Calculations on a Mn-on-Al substitution in YAl3N4 (Cm, no. 8) (ordered-alloy cell, site 2a, N coordination number 4, mean interatomic distance to these N atoms 1.95 Å) with HSE06 yield a distance from the Mn atom to its nearest neighbour, N (charge +3) of 1.72 Å, a displacement of the Mn atom from the lattice site (charge +3) of 0.21 Å, a distance from the Mn atom to its nearest neighbour, N (charge +1) of 1.78 Å, a displacement of the Mn atom from the lattice site (charge +1) of 0.06 Å, a distance from the Mn atom to its nearest neighbour, N (charge 0) of 1.86 Å and a displacement of the Mn atom from the lattice site (charge 0) of 0.08 Å.